Calculated properties

Within DFT (PBEsol), CaMg2Tl4Al2 (space group C2/m) is found to have a formation energy of -0.04 eV per atom. Within r2SCAN+SOC, AgSn4Se5 (space group I4/m) (remark: doubtful: it includes the strain energy of another functional's geometry) is found to have a formation energy of -0.36 eV per atom. MgLa2SiO6 (space group I4/m) was studied in DFT (PBEsol), where its formation energy equals -3.31 eV per atom. Within hybrid DFT (HSE06), the magnesium ruthenium cobalt germanide MgRuCoGe (space group F-43m) (remark: doubtful: it includes the strain energy of another functional's geometry) is found to have a formation energy of -0.16 eV per atom. Zr3SiO (space group Cmcm) was studied in TM (remark: doubtful: it includes the strain energy of another functional's geometry), where its formation energy equals -1.66 eV per atom. SrAl4Ga2 (space group Pmm2) was studied in r2SCAN-L (remark: doubtful: it includes the strain energy of another functional's geometry), where its formation energy equals -0.19 eV per atom. Within DFT (PBEsol), RuPtZnAl (space group F-43m) is found to have a formation energy of -0.61 eV per atom. Within MS-B86bl, the silver aluminum selenide AgAlSe2 (space group Pna2_1) (remark: doubtful: it includes the strain energy of another functional's geometry) is found to have a formation energy of -0.59 eV per atom. the Sr-Zn-Ga compound Sr2Zn6Ga3 (space group P-62m) was studied in hybrid DFT (HSE06) (remark: doubtful: it includes the strain energy of another functional's geometry), where its formation energy equals -0.25 eV per atom. the copper tin antimonide CuSnSb (space group F-43m) was studied in PET-MAD-S 1.6 (machine-learned potential), where its formation energy equals 0.14 eV per atom. Within DFT (LDA), the hafnium aluminum silicide Hf2AlSi2 (space group Immm) (remark: doubtful: it includes the strain energy of another functional's geometry) is found to have a formation energy of -0.70 eV per atom. BaAgSbSe3 (space group P2_1/m) was studied in DFT (PBEsol), where its formation energy equals -0.83 eV per atom. Within PET-OMAD-S (machine-learned potential), the Ir-Sn compound IrSn4 (space group P4/nbm) is found to have a formation energy of -0.24 eV per atom. Within rev-vdW-DF2, the Fe-Pt-Ni compound FePtNi5 (space group R3m) (remark: doubtful: it includes the strain energy of another functional's geometry) is found to have a formation energy of 0.04 eV per atom. Within DFT (PBEsol), ordered Hf1.5Ti2.5Zn (space group Amm2) (remark: doubtful: it relaxed to a cell whose proportions differ from the given one's by over 8%) is found to have a formation energy of -0.06 eV per atom. Ca2Sn2TeSeO12 (space group C2) was studied in MACE-MPA-0 (machine-learned potential), where its formation energy equals -1.83 eV per atom. Within SevenNet-0 (machine-learned potential), ordered NaSe0.75S0.25 (space group P3m1) is found to have a formation energy of -0.83 eV per atom. ordered Ba0.5Sr1.5Si3 (space group Amm2) was studied in DFT (PBEsol), where its formation energy equals -0.46 eV per atom. the Ag-Au-Sn compound Ag2Au6Sn (space group Immm) was studied in PET-OMAD-S (machine-learned potential), where its formation energy equals -0.05 eV per atom. the zirconium niobium carbide Zr4NbC4 (space group I4/m) was studied in PET-OMat-S (machine-learned potential), where its formation energy equals -0.80 eV per atom. Cd2SnPbPAs3 (space group P1) was studied in DFT (PBEsol), where its formation energy equals 0.00 eV per atom. the cesium magnesium iodide CsMgI3 (space group P6_3/mmc) was studied in DFT (LDA) (remark: doubtful: it includes the strain energy of another functional's geometry), where its formation energy equals -1.60 eV per atom. Within MS0, Cs6K4CuAgSb4 (space group P2/m) (remark: doubtful: it includes the strain energy of another functional's geometry) is found to have a formation energy of -0.43 eV per atom. Within hybrid DFT (HSE06), the ruthenium iron phosphide RuFeP2 (space group Pmc2_1) (remark: doubtful) is found to have a formation energy of -0.45 eV per atom. Within DFT (PBEsol), Nb4SnC2S (space group P-6m2) is found to have a formation energy of -0.75 eV per atom. ZrPdIn5 (space group P4/mmm) was studied in PET-MAD-S 1.6 (machine-learned potential), where its formation energy equals -0.36 eV per atom. Within r2SCAN+rVV10, the Zr-Co-Sn compound Zr2Co2Sn (space group Cmmm) is found to have a formation energy of -0.36 eV per atom. Au6AgSn8 (space group R-3) was studied in DFT (PBEsol), where its formation energy equals -0.11 eV per atom. Within r2SCAN+SOC, Ti2In3 (space group P4/m) (remark: doubtful: it includes the strain energy of another functional's geometry) is found to have a formation energy of -0.21 eV per atom. Pt2CoPdNi12 (space group Fmm2) was studied in DFT (r2SCAN), where its formation energy equals -0.01 eV per atom. Within DFT (r2SCAN), the lanthanum zinc germanide La2Zn6Ge3 (space group P-62m) is found to have a formation energy of -0.51 eV per atom. Within DFT (PBEsol), Ti2Fe3As2 (space group R3m) is found to have a formation energy of -0.62 eV per atom.